[PBE] BaGeO2, nanosheet: hole mass (harmonic mean over directions) = 1.940 m_e